{"compound": "CoNi2Al2", "system": "(001) film, about 7 Å thick (on the ordered crystal's own axes), with Pt for the outermost Ni", "method": "BLYP", "DOS near EF (about ±0.2 eV) [states/eV per atom]": 0.342}
{"compound": "Y3AgIn3Ge2", "space_group": "P31m, no. 157", "system": "neutral interstitial silver, 27-atom cell", "method": "r2SCAN", "DOS near EF (about ±0.4 eV) [states/eV per atom]": 0.420}
{"compound": "KGeO6I", "space_group": "P312, no. 149", "system": "(11-20) surface, 7.6 Å film", "method": "HSE06", "surface energy σ [J/m²]": 0.93}
{"compound": "stannite copper cadmium tin selenide", "space_group": "I-42m, no. 121", "system": "substitutional beryllium on the copper site, 1 in 10", "method": "optPBE-vdW", "remark": "doubtful: it includes the strain energy of another functional's geometry", "substitutional energy [eV]": -0.49}
{"compound": "YScIn2N4", "space_group": "P4mm, no. 99", "system": "(110) surface, 9.4 Å film", "method": "PBEsol", "calculated band-gap energy [eV]": 0.72}
{"compound": "Zr4Ta4Rh", "space_group": "I4/mmm", "method": "r2SCAN", "remark": "doubtful", "unit-cell edge length a [angstrom]": 10.28, "c lattice constant [angstrom]": 3.275}
{"compound": "Ir2Zn2B", "space_group": "P4/mbm, no. 127", "system": "(100) surface, 11.3 Å film", "method": "HSE06", "remark": "doubtful: it includes the strain energy of another functional's geometry", "surface energy σ [J/m²]": 2.40}
{"compound": "Gd2SnS5", "space_group": "Pbam", "system": "Ca substituting for Gd, 1 in 8", "method": "r2SCAN", "remark": "doubtful", "net spin magnetisation per cell [μ_B]": 48.33, "maximum local spin moment [μ_B]": 7.005}
{"compound": "Pb5Sn3Te8", "space_group": "Cmmm, no. 65", "system": "neutral vacancy on the tellurium sublattice (site 1 of 5), 32-atom cell, from the pure elements", "method": "optB88-vdW", "remark": "doubtful: it includes the strain energy of another functional's geometry", "E_f [eV]": 2.27}
{"compound": "alpha-MgCl2", "space_group": "R-3m", "system": "sheet, 1 layer", "method": "rSCAN", "remark": "doubtful: it includes the strain energy of another functional's geometry", "heat of formation [eV per atom]": -2.16}
{"compound": "BiTe", "space_group": "P-3m1", "system": "Sr substituting for Bi (site 3 of 3), 1 in 18", "method": "r²SCAN+D3(BJ)", "remark": "doubtful: the moment doesn't fit the electron count, so bands are partly filled on this k-mesh", "net spin magnetisation per cell [μ_B]": 0.778, "maximum local spin moment [μ_B]": 0.090}
{"compound": "CaPb3O2Po2", "space_group": "Imma, no. 74", "method": "r2SCAN", "heat of formation [eV per atom]": -1.06}